According to r²SCAN, GeLiLuNi in No. 216 has an electron effective mass of 0.52 m_0.
According to r²SCAN+D4, C6H18AlCl3N2 in No. 62 has an electron effective mass of 1.15 m_0.